1. ZnLiKSe₂ in I4̄m2: evGW0@r2SCAN calculated band gap 3.55 eV
2. Al₅PtTaTi in Pmm2: AM05 calculated band gap 0.00 eV
3. Mg2Sn3O8 in C2/m: PBEsol calculated band gap 2.37 eV
4. Al5AsSb4 in R3m: HSE06 calculated band gap 1.06 eV